1. amorphous SiO2 with 4.1 OH per nm², reaction [C2H3O2]* + AlMe3 → Me* + [C2H3O2]AlMe2 (AlMe3 = trimethylaluminium) at a full inhibitor layer of acetic acid (bound by AcOH + OH* → C2H3O2* + H2O; 3.4 per nm²), 1.45 nm² cell, gas at 10 Pa: transition-state theory on ωB97M-V//r²SCAN+rVV10 (remark: not checked against measurements; from a constrained structure, not a true saddle; one patch of a glass that a learned potential made; the slab has a lower form; with estimated vibrations) log10 of the rate constant of the reaction from the adsorbed state in s⁻¹ (250 °C) 1.6